Calculated properties

TaWInC (P-6m2) was studied in HSE, where its softest optical mode frequency at q = 0 (negative if unstable) equals 52.15 cm⁻¹. Within r²SCAN, NaAg4Cl5 (I4/mmm) is found to have a softest optical mode frequency at q = 0 (negative if unstable) of 23.47 cm⁻¹, an orientationally averaged electronic relative permittivity ε<sub>r</sub>,∞ of 4.048, a static refractive index n(0) averaged over directions of 2.012 and a birefringence Δn (n<sub>e</sub> − n<sub>o</sub>) of -0.027. Within GGA-PBEsol, HfW<sub>2</sub>N<sub>2</sub> (Immm) is found to have a softest optical mode frequency at q = 0 (negative if unstable) of 78.73 cm⁻¹, a λ<sub>e</sub>-ph of 0.666 and a conduction-electron mean free path at 300 K of 4.671 nm. TaNbCo<sub>3</sub>Cu (R3m) (-1.5% biaxial strain in the (0001) plane) was studied in GGA-PBEsol, where its softest optical mode frequency at q = 0 (negative if unstable) equals -85.62 cm⁻¹.